Simulation summary

ZrMnSi (Pnma) by r2SCAN meta-GGA -> volume increase of the N-filled structure relative to the unfilled host 6.9 %, average binding energy per N atom in the voids 0.80 eV, moles of N atoms taken up per mole of host formula units 1, energy above competing phases after full N insertion 368 meV per atom